| Formula | Case | Functional | Remark | ¹¹B Fermi contact term A_iso [MHz] | A_dip(¹¹B) (A∥ = A_iso + 2A_dip) [MHz] |
|---|---|---|---|---|---|
| c-BN | Zn on B's site, charge 0, spin 1/2, about C3v symmetry, nucleus: B with 4 N at 1.53 to 1.57 Å, 1.53 Å from the atom with the most spin, mean of 3 alike | r2SCAN on HSE06 geometries | in a test radical the isotropic part was over 25% off the all-electron value | -15.1 | 1.11 |